DFT results

Within DFT (PBEsol), the (110) face of Cr3 Si1 (Fm-3m, No. 225) (4.0 Å film) (remark: doubtful) is found to have a mean nearest-neighbour distance of 2.337 Å, a geometric slab thickness excluding atomic radii of 2.264 Å and a separation of the closest pair of atoms of 2.301 Å.

The (110) surface of ScPdZnAl (F-43m) (11.3 Å film) was studied in DFT (PBE), where its surface energy σ equals 1.19 J/m^2.

Within DFT (PBEsol), the (11-20) surface of InGaAsSb (R3m) (4.3 Å film) is found to have a surface energy σ of 0.35 J/m^2.

Within HSE06@PBE, the (001) face of rutile HfO$_2$ (8.1 Å film) is found to have a valence band maximum below the vacuum level of 6.48 eV.

Re-site Nb in Cs1 Ga1 O6 Re2 (P4/mmm, No. 123) (1 in 6) was studied in DFT (PBEsol) (remark: doubtful), where its density of electronic states g(E) within roughly 0.4 eV on either side of the Fermi level equals 0.501 states/eV per atom.

Al3Co (Pm-3m) was studied in DFT-LDA, where its mean atomic volume equals 13.0 Å³ per atom.

Within DFT-LDA, the (10-10) surface of VTaC2 (R-3m) (5.3 Å film) (remark: doubtful: it includes the strain energy of another functional's geometry) is found to have a surface energy σ of 3.97 J/m^2.

Cd3 Te4 Zn1 (P-43m, No. 215) was studied in DFT-LDA, where its a-axis length equals 6.304 Å, its crystallographic density D$_x$ equals 6.052 g/cm³, its mean nearest-neighbour distance equals 2.674 Å and its average distance between Te and its 4 nearest neighbours equals 2.731 Å.